formula; space group; system; functional; remark; result
ordered Hf₀.₅Ti₀.₅N; P6̄m2; -; optB88-vdW; doubtful; mean Fermi velocity 4.017 10⁵ m/s
Zr₅PbBa₄O₁₅; P4/mmm; -; mBJ; -; mean electron mass 0.65 m_e
ordered Ge₀.₅Si₀.₅O₂; I4̄m2; -; GGA-PBEsol; -; "lowest optical phonon at the zone centre (negative if imaginary) 256.8 cm⁻¹; mean electronic relative permittivity 3.611"
ordered Hf₀.₅Zr₀.₂₅Ti₀.₂₅Se₂; P4̄2m; -; revPBE; -; energy of formation -0.96 eV/atom
ZrNb3Si4; Pm; -; GGA-PBE; -; energy of formation -0.65 eV/atom
Zr₄NbN₅; Immm; -; GGA-PBEsol; -; energy of formation -1.82 eV/atom
zinc blende SiC; -; +2% axial strain in the [001] direction; GGA-PBE; -; lowest optical phonon at the zone centre (negative if imaginary) 764.8 cm⁻¹
ordered PbZnSe₀.₅Te₁.₅; R3m; -; GGA-PBE; -; energy of formation -0.36 eV/atom
Pd₂RhIr; C2/m; -; LDA; -; calculated band gap 0.00 eV
Al2HfCN2; I4/mmm; -; AM05; -; density of states within about 0.2 eV of the Fermi level 0.028 states/eV per atom
BaNa₂NI; P4/mmm; -; GGA-PBEsol; -; "lattice constant a 4.943 Å; lattice constant c 5.311 Å; density 4.149 g/cm³; mean distance to the nearest neighbour 2.713 Å"
In6AlAs7; Cm; -0.8% uniaxial strain along [100]; r²SCAN; -; volume 27.5 Å³/atom
monoclinic HfO2; P21/c; -2% biaxial strain in the (001) plane; PET-OMat-S (machine-learned potential); -; "energy relative to the unstrained cell 11.93 meV/atom; mean in-plane stress, positive in tension -8.317 GPa"
VWO₄; P2₁/c; biaxially strained by +1.6% in the (010) plane; GGA-PBE; -; "density of states within about 0.4 eV of the Fermi level 0.538 states/eV per atom; spin polarisation near the Fermi level 35.23 %; largest spin moment on one atom 1.916 μB; energy relative to the unstrained cell 3.426 meV/atom; mean in-plane stress, positive in tension 3.414 GPa"
Na3As-type Rb₃Sb; -; -3% axial strain in the [11̄00] direction; GGA-PBEsol; -; lowest optical phonon at the zone centre (negative if imaginary) 29.35 cm⁻¹
Na₂H₂OS; Pm; -; GGA-PBE; doubtful: it includes the strain energy of another functional's geometry; energy of formation -1.03 eV/atom
ordered Sn₀.₅Ge₀.₅O; P4/nmm; -; vdW-DF-cx; -; calculated band gap 0.75 eV
ZrHfO₃S; Pmm2; keeping the HfZrO₃Se lattice; MACE-MPA-0+D3(BJ) (machine-learned potential); -; bulk modulus 57 GPa
B1 MgO; -; +3% axial strain in the [111] direction; PBEsol+D3(BJ); -; mean electron mass 0.33 m_e
Ti3Mn3InSb; Amm2; -; PET-OMat-S (machine-learned potential); -; volume 16.6 Å³/atom
cubic ZrBaO₃; -; biaxially strained by -1.5% in the (001) plane; CHGNet 0.3.0 (machine-learned potential); -; "energy relative to the unstrained cell 6.966 meV/atom; mean in-plane stress, positive in tension -4.764 GPa"
delafossite CuInO2; R-3m; +1.5% biaxial strain in the (11-20) plane; GGA-PBE; -; lowest optical phonon at the zone centre (negative if imaginary) 116.3 cm⁻¹
AlGa₂LuO₆; Cm; pressurized to 3 GPa; GGA-PBE; -; "density 6.177 g/cm³; mean distance to the nearest neighbour 1.879 Å; mean distance from the Lu site to its 4 nearest neighbours 2.192 Å"
Ge2CO2; I-4m2; -; r²SCAN+D3(BJ); -; energy of formation -0.78 eV/atom